We ran transition-state theory on optB88-vdW//r2SCAN+rVV10 (no better than guessing on published processes) on the initial uptake of MoCl5 after the inhibitor (dimethylamino)trimethylsilane (100 Pa; a full layer wherever it stays) on Mo(110) (bare) vs. AlN(0001) (top Al atoms: 75% NH2, 25% NH3) (precursor at 10 Pa) (remark: r2SCAN+rVV10 missed its lab check on sticking probabilities; first steps on ideal surfaces, not a film's selectivity; this approach missed its lab check on selectivity; uptake on AlN may be too low; uptake on Mo(110) may be too high) and found that its log10(R_Mo(110)/R_AlN) for uptake at 250 °C is 2.9, its log10(R_Mo(110)/R_AlN) for uptake at 400 °C is 3.4 and its log10(R_Mo(110)/R_AlN) for uptake at 550 °C is 3.6.